[vdW-DF-cx] sodium indium bromide Na₄InBr₅ in I4/m, tetragonal: V/N = 29 Å³/atom